Computed values

[r2SCAN on r2SCAN+rVV10 geometries] (101) face of alpha-cristobalite (SiO₂) bearing 4.9 fluorine atoms per square nanometer, surface F atom (bonded to Si; level with the surface's top heavy atom; one of 4 alike): ground-state Bader charge of F = -0.83 e, Bader charge of F with the core hole (hole charge included) = 0.01 e
[r2SCAN on r2SCAN+rVV10 geometries] bare NiSi (010) substrate (Pnma axes, b < a, c), F atom (bonded to C; one of 3 alike) of intact adsorbed CF3COOH, at a coverage of 0.89/nm² (remark: the thin slab distorts; the surface is metastable, as it has a lower form; at best metastable, as a reacted form is lower): ground-state Bader charge of F = -0.67 e, Bader charge of F with the core hole (hole charge included) = 0.05 e, extra electrons in the adsorbate's Bader volumes with the core hole relative to the ground state (overestimate of charge transfer) = 0.30, full span of initial-state F 1s XPS shifts within the set of like atoms (highest − lowest) = 0.07 eV